Calculated properties

Compound	Space group	Case	Method	Remark	Result
P₂S₃	P2₁/m	-	SOGGA11	-	optical reflectivity at a wavelength of 589 nm 54.73 %; refractive index n (λ = 589 nm) 3.496; 589 nm extinction coefficient 3.267; refractive index n (λ = 193 nm) 1.593; 193 nm extinction coefficient 1.762
Cu3Au-type TiPt₃	-	ε_[110] = -2%, uniaxial	WC	-	optical reflectivity at a wavelength of 589 nm 60.93 %; refractive index n (λ = 589 nm) 5.416; 589 nm extinction coefficient 3.780; refractive index n (λ = 193 nm) 1.383; 193 nm extinction coefficient 1.846
WCoCu	I4mm	on the lattice of WRuCu	PBEsol	-	optical reflectivity at a wavelength of 589 nm 57.66 %; refractive index n (λ = 589 nm) 4.095; refractive index n (λ = 193 nm) 1.201; 193 nm extinction coefficient 2.110
Ag₃GeS₄	Pmn2₁	ε = +2% along [001], all other strain components zero	PBEsol	-	optical reflectivity at a wavelength of 589 nm 19.71 %; refractive index n (λ = 589 nm) 2.534; 589 nm extinction coefficient 0.367; refractive index n (λ = 193 nm) 2.191; 193 nm extinction coefficient 1.585
CoCrCl6	R-3	-	PBEsol	-	optical reflectivity at a wavelength of 589 nm 27.61 %; refractive index n (λ = 589 nm) 2.513; 589 nm extinction coefficient 1.242; refractive index n (λ = 193 nm) 1.639; 193 nm extinction coefficient 0.337
Mo₆NiGa	Pm-3	-	r2SCAN	-	optical reflectivity at a wavelength of 589 nm 60.68 %; refractive index n (λ = 589 nm) 4.234; 589 nm extinction coefficient 3.959; refractive index n (λ = 193 nm) 1.221; 193 nm extinction coefficient 3.039
WO₂	Pbcn	-	r2SCAN+rVV10	-	optical reflectivity at a wavelength of 589 nm 25.25 %; refractive index n (λ = 589 nm) 2.442; 589 nm extinction coefficient 1.104; refractive index n (λ = 193 nm) 1.789; 193 nm extinction coefficient 1.161
Mg₄PtPd₂Ag	R-3m	-	PBEsol	-	optical reflectivity at a wavelength of 589 nm 66.72 %; refractive index n (λ = 589 nm) 1.265; 589 nm extinction coefficient 3.174; 193 nm extinction coefficient 1.248
CSe	Pnma	under an applied pressure of 0.5 GPa	GW (G0W0 from HSE06)	doubtful: the result may owe much to the strain of another method's geometry	optical reflectivity at a wavelength of 589 nm 10.55 %; refractive index n (λ = 589 nm) 1.962; refractive index n (λ = 193 nm) 2.855; 193 nm extinction coefficient 0.939
tetragonal WO₃	P4/ncc	ε = +1.5% along [001], all other strain components zero	TPSSh	doubtful	optical reflectivity at a wavelength of 589 nm 22.59 %; 589 nm extinction coefficient 0.036
beta′-TaRu	-	ε_biax = -0.5% in the (100) plane	r2SCAN	-	optical reflectivity at a wavelength of 589 nm 49.07 %; refractive index n (λ = 589 nm) 3.916; 589 nm extinction coefficient 2.567; refractive index n (λ = 193 nm) 1.544; 193 nm extinction coefficient 3.355
Au₃Zn	Immm	-	PBEsol	-	optical reflectivity at a wavelength of 589 nm 74.86 %; refractive index n (λ = 589 nm) 1.228; 589 nm extinction coefficient 3.818; refractive index n (λ = 193 nm) 1.431; 193 nm extinction coefficient 1.629
Si₅C₃	P-4m2	-	TPSS	-	optical reflectivity at a wavelength of 589 nm 25.76 %; refractive index n (λ = 589 nm) 2.765; 589 nm extinction coefficient 0.850; refractive index n (λ = 193 nm) 1.571; 193 nm extinction coefficient 2.611
MgTaRh₂	P4/mmm	-	WC	-	optical reflectivity at a wavelength of 589 nm 51.68 %; refractive index n (λ = 589 nm) 3.184; 589 nm extinction coefficient 2.975; refractive index n (λ = 193 nm) 1.343; 193 nm extinction coefficient 2.498
Ti₄PbSn	P-6m2	-	PBEsol	-	optical reflectivity at a wavelength of 589 nm 53.45 %; refractive index n (λ = 589 nm) 3.119; 589 nm extinction coefficient 3.136; 193 nm extinction coefficient 2.933
V2ReAl	P42/mmc	-	TM	-	optical reflectivity at a wavelength of 589 nm 58.90 %; refractive index n (λ = 589 nm) 4.237; 589 nm extinction coefficient 3.716; refractive index n (λ = 193 nm) 1.224; 193 nm extinction coefficient 2.112
MgCuSTe	P4/mmm	under an applied pressure of 4.5 GPa	MS-B86bl	doubtful	optical reflectivity at a wavelength of 589 nm 15.59 %
CaAg2GeO4	I222	-	r2SCAN	-	optical reflectivity at a wavelength of 589 nm 14.80 %; refractive index n (λ = 589 nm) 2.246; 589 nm extinction coefficient 0.085; refractive index n (λ = 193 nm) 1.667; 193 nm extinction coefficient 0.779
Ti₃Ir₂PdGaAl₂	Amm2	-	PBEsol	-	optical reflectivity at a wavelength of 589 nm 55.83 %; refractive index n (λ = 589 nm) 3.573; 589 nm extinction coefficient 3.383; refractive index n (λ = 193 nm) 1.281; 193 nm extinction coefficient 2.111
BaYbCu₂Se₂F₂	P4mm	constrained to the BaEuCu₂Se₂F₂ lattice	PBEsol	-	optical reflectivity at a wavelength of 589 nm 24.35 %; refractive index n (λ = 589 nm) 2.922; 589 nm extinction coefficient 0.261; refractive index n (λ = 193 nm) 1.904; 193 nm extinction coefficient 2.129
Sr₂VPtO₆	Fm-3m	-	EV93	-	optical reflectivity at a wavelength of 589 nm 43.90 %; refractive index n (λ = 589 nm) 2.618; 589 nm extinction coefficient 2.362; refractive index n (λ = 193 nm) 1.591; 193 nm extinction coefficient 0.887
HgPbSe	P4/nmm	-	WC	doubtful	optical reflectivity at a wavelength of 589 nm 59.27 %; refractive index n (λ = 589 nm) 5.181; 589 nm extinction coefficient 3.561
AuSbAs	P213	at 4 GPa	r2SCAN	-	optical reflectivity at a wavelength of 589 nm 58.78 %; refractive index n (λ = 193 nm) 1.262; 193 nm extinction coefficient 2.061
MgTiCdGa	Pmmm	-1% biaxial strain in the (010) plane	r2SCAN	-	optical reflectivity at a wavelength of 589 nm 48.31 %; refractive index n (λ = 589 nm) 3.302; 589 nm extinction coefficient 2.654; refractive index n (λ = 193 nm) 0.759; 193 nm extinction coefficient 2.570
TiW₃S₆Se₂	R-3m	-	TASK	-	optical reflectivity at a wavelength of 589 nm 29.30 %; refractive index n (λ = 589 nm) 1.760; 589 nm extinction coefficient 1.530; refractive index n (λ = 193 nm) 2.091; 193 nm extinction coefficient 1.936
Zr2Ta3Cr	R-3m	-1.2% uniaxial strain along [1-100]	r2SCAN	-	optical reflectivity at a wavelength of 589 nm 58.61 %; refractive index n (λ = 589 nm) 3.848; 589 nm extinction coefficient 3.699; refractive index n (λ = 193 nm) 1.597; 193 nm extinction coefficient 2.580
hexagonal TaB₂	-	-	MS2	-	optical reflectivity at a wavelength of 589 nm 72.88 %; refractive index n (λ = 589 nm) 1.843; 589 nm extinction coefficient 4.370; refractive index n (λ = 193 nm) 2.210; 193 nm extinction coefficient 1.972
In₅AlP₃Sb₃	P3m1	-	PBEsol	-	optical reflectivity at a wavelength of 589 nm 41.32 %; refractive index n (λ = 589 nm) 4.142; 589 nm extinction coefficient 1.340; refractive index n (λ = 193 nm) 0.868; 193 nm extinction coefficient 2.223
YbFCl	P4/nmm	under an applied pressure of 6 GPa	Hartree-Fock	-	optical reflectivity at a wavelength of 589 nm 4.632 %; refractive index n (λ = 589 nm) 1.548; 589 nm extinction coefficient 0.000; refractive index n (λ = 193 nm) 1.588; 193 nm extinction coefficient 0.000
Au₅Al₂	I4/mmm	under an applied pressure of 2.5 GPa	MN12-L	-	optical reflectivity at a wavelength of 589 nm 63.82 %; refractive index n (λ = 589 nm) 1.997; 589 nm extinction coefficient 3.619; refractive index n (λ = 193 nm) 1.519; 193 nm extinction coefficient 1.462
Au3Ga	Immm	-	r2SCAN	-	optical reflectivity at a wavelength of 589 nm 70.76 %; refractive index n (λ = 589 nm) 2.133; 589 nm extinction coefficient 4.400; refractive index n (λ = 193 nm) 1.534; 193 nm extinction coefficient 1.729
Si₂Se₃	P-31m	constrained to the Si₂Te₃ lattice	rev-vdW-DF2	-	optical reflectivity at a wavelength of 589 nm 35.68 %; refractive index n (λ = 589 nm) 3.632; 589 nm extinction coefficient 1.064; refractive index n (λ = 193 nm) 1.449; 193 nm extinction coefficient 2.039